Computed values

The O$_\text{i}^{0}$ defect in Sn$_2$GeSiO$_8$ [No. 44] (supercell of 36 atoms) was studied in r2SCAN, where its calculated largest spacing between adjacent energy levels near the Fermi level equals 2.811 eV and its calculated E$_{gap}$ (HOMO-LUMO) equals 2.811 eV.

Bi2SSeI2 [Pm] was studied in HSE06+D3, where its average interlayer distance d equals 6.898 Å.

A neutral H interstitial in hcp Ru [P63/mmc] (36-atom cell) was studied in r2SCAN, where its largest host-atom relaxation distance equals 0.037 Å.

Within r2SCAN+D4+SOC, Si substituting for As (site 1 of 3) in In3Ga2AlAs6 [P1] (1 in 18) (remark: doubtful: it includes the strain energy of another functional's geometry) is found to have a substitutional energy of 1.66 eV.

CeRuSi$_3$(1 0 0) [No. 107] (6.2 Å thick film) was studied in HSE06, where its D(E) averaged from about 0.2 eV below to about 0.2 eV above E$_F$ equals 0.519 states/eV per atom.

The Au$_\text{Pt}$ defect (site 2 of 3) in Sc$_2$Pt$_5$Ge [No. 55] (x_Au = 10%) was studied in LDA, where its D(E) averaged from about 0.4 eV below to about 0.4 eV above E$_F$ equals 0.463 states/eV per atom.

SrZn$_2$InGa [No. 107] was studied in PET-OMat-S (machine-learned potential), where its K$_0$ equals 46 GPa.

Within PBEsol, the V$_\text{Fr}^{0}$ defect in Fr$_2$AsOF$_5$ [No. 107] (36-site supercell, all Δμ = 0 relative to the elemental phases) is found to have a ΔE$_f$ of 4.95 eV.

Within TASK, the (010) surface of In2AlAs2Sb [Cm] (10.8 Å film) is found to have a VBM depth below vacuum of 5.07 eV.

MgHgZnS$_3$ [No. 44] was studied in PET-OMat-S+D3(BJ) (machine-learned potential), where its formation enthalpy equals -0.84 eV atom⁻¹.

Within PBEsol, Cd substituting for Au (5-fold site) in Ba2Au3CuAs4 [C222] (1 in 9) is found to have a D(E) averaged from about 0.4 eV below to about 0.4 eV above E$_F$ of 0.346 states/eV per atom.

The He$_\text{i}^{0}$ defect in Bi$_2$AsTe [No. 166] (32-site supercell, all Δμ = 0 relative to the elemental phases) was studied in r2SCAN, where its ΔE$_f$ equals 0.90 eV.

The S$_\text{Se}^{0}$ defect (site 5 of 5) in Hf$_5$S$_3$Se$_5$Te$_2$ [No. 156] (45-site supercell, all Δμ = 0 relative to the elemental phases) was studied in r2SCAN+rVV10, where its ΔE$_f$ equals -0.46 eV.

Within HSE06, the (11-20) surface of AuCu [R-3m] (12.7 Å film) is found to have a calculated band-gap energy of 0.00 eV.

Within SCAN, LiRhS$_2$(10$\bar{1}$0) [No. 164] (9.3 Å thick film) (remark: doubtful: the gap is so narrow that the bands may be crossed or inverted) is found to have a calculated band-gap energy of 0.12 eV.

La$_2$Ni$_3$Ge(11$\bar{2}$0) [No. 187] (8.2 Å thick film) was studied in HISS, where its D(E) averaged from about 0.2 eV below to about 0.2 eV above E$_F$ equals 0.568 states/eV per atom.

TiIrPt [No. 194] was studied in MACE-MPA-0 (machine-learned potential), where its elastic constant C$_{44}$ equals 70.11 GPa, its VRH Poisson's ratio equals 0.361, its longitudinal acoustic velocity (polycrystalline average) equals 4.712 km/s, its aggregate shear-wave velocity V$_S$ equals 2.200 km/s and its Debye temperature from elastic constants equals 298.6 K.

Within HSE06, Pt substituting for Ni (next to 3 Sb) in La2Ni2SbP [P-6m2] (1 in 8) (remark: doubtful: it includes the strain energy of another functional's geometry) is found to have a substitutional energy of -0.79 eV.

Within r2SCAN+D4, AgC4N3 [Ima2] is found to have a calculated band-gap energy of 3.71 eV.

MgHg3Zn2Te6 [P3m1] was studied in HSE06, where its calculated largest spacing between adjacent energy levels near the Fermi level equals 0.599 eV and its calculated E$_{gap}$ (HOMO-LUMO) equals 0.599 eV.

Sr substituting for Ta in 2H-TaSe2 [P63/mmc] (1 in 8) was studied in rMS-RPBEl (remark: doubtful: it includes the strain energy of another functional's geometry), where its substitutional energy equals 2.00 eV.

As substituting for P (site 1 of 2) in La5P4S [C2/m] (1 in 12) was studied in PET-OMat-S (machine-learned potential), where its substitutional energy equals 0.12 eV.

Within PBEsol, Rh$_2$ZnGe [No. 225] is found to have a D(E) averaged from about 0.2 eV below to about 0.2 eV above E$_F$ of 0.481 states/eV per atom and an average Fermi velocity of 4.114 10⁵ m/s.

A (100) slab of In$_8$Al (about 10 Å thick, with lead in place of the outermost indium) was studied in r2SCAN, where its calculated band-gap energy equals 0.00 eV.